According to LAK on r2SCAN geometries, an O atom (bonded to 3 In and 1 Ga; 3.06 Å from the defect) at interstitial H (charge +1; as a hydroxyl; nearest metals Zn at 2.4 Å, Zn at 2.4 Å, In at 2.7 Å, In at 2.7 Å and In at 2.7 Å) in underdense amorphous InGaZnO<sub>4</sub> of density 5.24 g/cm³ (remark: such values missed their lab check; a learned potential made the glass) has a C_Q(¹⁷O) of -2.20 MHz.